Computed values

HISS predicts that a Si dangling bond (backed by three Si) with added NH2 near the interface of HfO2 on Si(001) (0.6 Å into the Si from interface 1, the upper (001) face of Si against HfO2) (remark: one site in one model; the site was built around H, so may be tight; a lower structure may be missing; the passivant also bonds to other atoms; not checked against measurements) has a dissociation energy into the defect plus a free NH2 radical (positive if bound), charge 0 conserved of 3.27 eV, a binding energy (positive if bound) relative to a free NH2 radical (Fermi level at mid-gap of Si) of 3.27 eV and a binding energy (positive if bound) relative to a free NH2 radical (Fermi level at the CBM of Si) of 3.05 eV.